Simulation summary

MgPdAs in F-43m / DFT (PBEsol) / phonon-limited electrical resistivity at 300 K in the lowest-resistivity direction: 20.17 micro-ohm cm / ratio of the largest to the smallest principal resistivity: 1.00 / resistivity due to phonon scattering at 77 K, calculated with Ziman's formula: 3.82 micro-ohm cm / phonon-limited TCR at 300 K: 0.35 % per K / Drude relaxation time at 300 K: 7.0 fs / ħω_p (PBEsol): 5.88 eV